{"formula": "NaTcF5", "sg": "C2/c", "xc": "r²SCAN", "magnetic moment [μB/atom]": 0.0}
{"formula": "Cs2NaAlF6", "sg": "Fm-3m", "xc": "PBE0", "magnetic moment [μB/atom]": 0.0}
{"formula": "Pt2CrO6", "sg": "P42/mnm", "xc": "r²SCAN+U", "magnetic moment [μB/atom]": 0.2}
{"formula": "Cr(SO4)Cl", "sg": "P4/nmm", "xc": "r²SCAN", "magnetic moment [μB/atom]": 0.0}